Rh(111)/wz-Zn0.67Mg0.33O(0001)/Rh(111) heterostructure under short-circuit conditions, 8 cation planes thick, ordered alloy with zigzag chains of the rarer cation, fcc Rh strained to fit the film, abrupt single-domain model, at the interface that the polarization points away from by r²SCAN+rVV10 (remark: not checked against measurements) => areal density of O(film)–Rh(electrode) contacts 11.0 per nm², minimum O(film)–Rh(electrode) interatomic distance d_min 2.10 Å, avg. contact length, film O to electrode Rh 2.22 Å, areal density of Zn(film)–Rh(electrode) contacts 11.0 per nm², minimum Zn(film)–Rh(electrode) interatomic distance d_min 2.72 Å, avg. contact length, film Zn to electrode Rh 2.95 Å